Calculated properties

* K2TlUSe4 in #10: r2SCAN+rVV10 mean Bader charge (K) 0.81 e, mean Bader charge (Tl) 0.52 e, mean Bader charge (U) 1.99 e, mean Bader charge (Se) -1.03 e
* Ba3GaAs3 in #62: r2SCAN+rVV10 mean Bader charge (Ba) 1.32 e, mean Bader charge (Ga) 0.50 e, mean Bader charge (As) -1.49 e